First-principles data

With r2SCAN, we obtain for an O atom (bonded to 3 Ga; 3.05 Å from the defect) at an O vacancy holding one H (charge +1; as H on metal; the missing O was bonded to 1 In, 1 Ga and 2 Zn; nearest metals Zn at 1.9 Å, Zn at 2.0 Å, Ga at 2.4 Å, In at 2.4 Å and Zn at 2.9 Å) in amorphous In-Ga-Zn oxide (In:Ga:Zn = 1:3:6) (remark: not checked against measurements; a learned potential made the glass; without the cell's charged background, about 0.2 eV higher per unit of positive charge; with the core hole its sign may differ) an O 1s XPS binding energy shift (initial-state approximation) referenced to the mean of all O sites in the defect-free film of 0.28 eV and an initial-state oxygen 1s core-electron binding energy minus that of the same atom without the defect of 0.05 eV.
Calculations on the band of the Si-O stretch of OH bonded to Si (mixed with the bend of OH bonded to Si; motion of the slab's own bonds; the lower in wavenumber of 2 such; 2 modes per cell) at the reacting site after the step O-Hf(C5H5)(OH)2* + H2O → O-Hf(OH)3* + CpH (earlier: HfCp(NMe2)3 binds at O-H and loses NMe2 as HNMe2, then H2O replaces the grafted group's NMe2 with OH, releasing HNMe2 (twice)) on α-cristobalite SiO2(101) slab bearing 4.9 single silanols (≡Si-OH) per square nanometer of surface (in-plane cell area of 1.6 nm²) with rev-vdW-DF2 (remark: not checked against measurements; the product may have lower forms) yield an absolute IR intensity A per cell (E-field perpendicular to the surface) of 150 km/mol.
Calculations on perovskite SrZrO3 with 2 Nb for Zr and 1 Sr vacancy in 8 formula units (lowest arrangement found, stress-free, space group P1) with PBEsol (remark: not checked against measurements) yield a lowest zone-center optical phonon frequency of the 39-atom cell without LO-TO splitting of 68 1/cm and a highest Γ-point optical phonon frequency (39-atom cell, without LO-TO splitting) of 815 1/cm.
Calculations on interstitial H close to the interface of Al2O3 on the In-terminated (001) surface of InP (6.1 Å into the InP from interface 2, the lower cation-terminated (001) face of InP against Al2O3, bonded to 1 P at charge +1, bonded to 1 In at charge -1, Fermi level at the VBM of InP, against H2 molecules) with HISS (remark: one site in one model; not checked against measurements) yield a formation energy of the +1 charge state of -0.09 eV and a formation energy of the 0 charge state of 1.70 eV.